First-principles data

formula; space group; system; method; remark; result
transition state for the gas-phase protolysis reaction PtF6 + HBr → PtBrF5 + HF; -; elementary step 2/2, S = 1 spin surface; ωB97X-D3(BJ); -; "unsigned imaginary frequency ν_i 124 cm-1; net Hirshfeld charge on the first reactant moiety -0.27 e; total spin population on the atoms of the first reactant 1.05"
hydroxylated (101) face of α-cristobalite SiO2 with 4.9 OH nm⁻² present as single silanols; -; band of the O-H stretch of hydrogen-bonded OH bonded to Hf and Si (one mode per cell) at the reacting site before the step O-HfCl3* + tBuOH → O-HfCl2(OtBu)* + HCl (earlier: HfCl4 binds at O-H and loses Cl as HCl), cell covering 1.6 square nanometres; r2SCAN+rVV10; not checked against measurements; out-of-plane IR intensity per cell 0.4 km/mol
hafnium zirconate; #7; defect pair of a Ta-on-Hf substitution and interstitial O, polar orthorhombic phase, Hf and Zr in alternate (001) planes, charge +1, on the O site with 2 Zr at 2.04 to 2.16 Å and 1 Hf at 2.13 Å, atom: Ta with 7 O at 1.94 to 2.18 Å, part of the defect; r2SCAN ΔSCF; "such values missed their lab check, which had only other elements; the frozen core may make Ta's shifts 10 to 20% too large"; "Ta 4f core-level shift with respect to Ta_Hf in the +1 charge state -0.10 eV; Ta 4f initial-state CLS vs. Ta_Hf (q = +1) -0.09 eV; core-hole screening contribution to the Ta 4f binding-energy shift with respect to substitutional Ta_Hf with charge +1 -0.01 eV"
HfSiO4; I41/amd; N on O's site, with the pure elements as reservoirs; rev-vdW-DF2 with HSE06 band edges; not checked against measurements; "formation energy with the Fermi level at midgap 4.25 eV; lowest-formation-energy charge state at midgap -1 e"
amorphous In-Ga-Zn oxide (In:Ga:Zn = 2:1:2); -; "O atom (neighbours Zn at 1.91 Å (which has 3 O), In at 2.23 Å (6 O), In at 2.24 Å (6 O); 2.44 Å from the defect) at an O vacancy with one H 3.3 Å away (charge 0; as H on metal; the missing O was bonded to 1 In, 1 Ga and 1 Zn; the metals nearest to the vacant site are In at 1.7 Å, Zn at 2.1 Å, In at 2.2 Å, Ga at 3.4 Å and In at 3.5 Å)"; r²SCAN; "not checked against measurements; a learned potential made the glass; this form is never the stable one in HSE06"; "isotropic ¹⁷O hyperfine constant a_iso -27.1 MHz; principal ¹⁷O hyperfine coupling constant of smallest magnitude -17.7 MHz; intermediate-magnitude principal component of the oxygen-17 hyperfine interaction -17.8 MHz; principal value of A(¹⁷O) with the largest magnitude -45.8 MHz"
ferroelectric Pca2_1 Hf0.5Zr0.5O2(001) film sandwiched between W(110) electrodes under short-circuit conditions; -; 8 cation planes thick, ordered alloy, bcc W strained to fit the film, abrupt single-domain model, polarization counted from cubic fluorite, with 1/6 O added for each outermost cation at its top interface, at the top electrode; PBEsol on r2SCAN+rVV10 geometries; "the same calculation in r2SCAN+rVV10 missed its lab check; includes any change in the interface's bonding"; Δφ_Bn on switching P from pointing toward the electrode to pointing away from it -0.42 eV
O vacancy near the HfO2/SiO2/Si0.5Ge0.5(001) interface (Si0.5Ge0.5 strained to Si); -; 1.1 Å into the amorphous SiO2 from interface 1, the upper (001) face of Si0.5Ge0.5 against SiO2, total charge 0, reaction: Si-Si + H2O → Si-OH + H-Si; r2SCAN+rVV10; "one path at one site in one model; may include a change elsewhere in the stack; not checked against measurements"; "energy of the initial state with respect to the neutral site plus free H2O -0.46 eV; energy of the transition state with respect to the neutral site plus free H2O 0.03 eV; relative energy of the final state (zero: separated neutral site and H2O gas molecule) -2.60 eV"
β-Si3N4(0001) (NH2: 6.0 nm⁻², NH: 6.0 nm⁻²); -; "band of the Si-N stretch of NH2 bonded to Si (mixed with the motion of the slab's own bonds; the higher in wavenumber of 2 such; 2 modes per cell) at the reacting site before the step N-H* + N-Hf(NH2)3* → (N)2Hf(NH2)2* + NH3 (earlier: HfCl4 binds at N-H and loses Cl as HCl, then NH3 replaces the grafted group's Cl with NH2, releasing HCl (three times)), cell covering 1.5 square nanometres"; r2SCAN+rVV10; "such values missed their lab check in r2SCAN+rVV10; less sure, as it couples to atoms that were held"; intensity-weighted harmonic frequency ΣI_iω_i/ΣI_i 859 cm-1
a-Ga-Zn-O (cation ratio Ga:Zn = 1:5); -; "O atom (bonded to 1 Ga and 3 Zn; 3.21 Å from the defect) at interstitial H (charge -1; as a hydroxyl; nearest metals Zn at 2.5 Å, Zn at 2.6 Å, Zn at 2.7 Å, Zn at 2.8 Å and Zn at 2.9 Å)"; r²SCAN; "not checked against measurements; a learned potential made the glass; metals trap two of the electrons, and in HSE06 such forms are almost never as stable as charge +1; includes a lasting rearrangement of the glass; without the cell's charged background, about 0.2 eV higher per unit of positive charge; with the core hole its sign may differ"; "ΔE_B(O 1s, initial state) with respect to the pristine-film O average 0.30 eV; O 1s BE shift (initial state only, same atom, defective minus pristine) -0.19 eV"
wurtzite gallium mononitride; -; defect pair of a Sc-on-Ga substitution and a Zn-on-Ga substitution, charge 0, spin 1/2, about Cs symmetry, nucleus: Ga with 4 N at 1.94 to 1.95 Å, 4.43 Å from the atom with the most spin, mean of 2 alike; HSE; the isotropic part lacks core polarization; "gallium-69 contact hyperfine constant -11.3 MHz; b(⁶⁹Ga) (axial hf term, A∥ = a + 2b) 0.81 MHz"
GaAl3P4; #215; Ag-on-Ga substitution, atomically ordered alloy; HSE; -; emission bandwidth at room temperature for electron capture by a center of charge -1 0.25 eV
Al diffusion along the Σ11 (113)[1-10] symmetric tilt grain boundary in fcc Ir; -; -; r²SCAN; this method missed its lab check; segregation energy, E_seg, with respect to the most stable bulk site in Ir (negative for attraction) -0.21 eV
clean Ta(110); -; "surface Ta atom (bonded to H and 10 Ta, and to C and Si of the adsorbate; 0.2 Å above the adsorbate-free surface's top heavy atom; one of 2 alike) beside reacted SiMe3Cl (split into C3H9Si (on Ta) and Cl (on Ta)), adsorbed at a surface density of 0.81 × 10¹⁴ per cm²"; RPBE ΔSCF on r2SCAN+rVV10 geometries; "its lab check passed, but had no case like this; other products may be lower"; "BE(Ta 4f7/2) relative to the Fermi edge with single-line experimental calibration 22.07 eV; Ta 4f7/2 CLS relative to the substrate component 0.50 eV"
AlN with dual cation substitution by Be (8.33%) and Sn (8.33%) in the layered-hexagonal (h-BN-type) phase, layers held planar; -; zero external stress, random alloy modelled by one Al40Be4Sn4N48 SQS; r2SCAN+rVV10; -; "volume per cation site 19.97 Å^3; unit-cell c/a ratio 1.302"
a bilayer of α-In2Se3-type Al2Se3 (fourfold side up) on α-In2Se3-type Al2Se3 (fourfold side down) sliding from AbBcA BaCcB to AbBcA CbAaC stacking; -; sites lettered from the bottom, anions in capitals; optB86b-vdW; "not checked against measurements; sensitive to the choice of valence shells; a change to the β form may be easier than sliding"; "E_barrier for interlayer sliding 15.29 meV per unit cell; sliding barrier per area ΔE/A 1.248 meV/Å^2"
Mn_Mo at the coincidence interface of tetragonal MoSi2(110) with 3C-SiC(111) terminated by Si; -; solute on an Mo site 1.3 Å from the interface, one per 0.71 nm², 4:9 cell match, 0.1° rotation, SiC strain -2% and -2.3%; r²SCAN; "not checked against measurements; an idealized interface, with no sites tried inside the SiC"; segregation energy relative to a substitutional site in bulk MoSi2 (negative = favorable segregation) -0.82 eV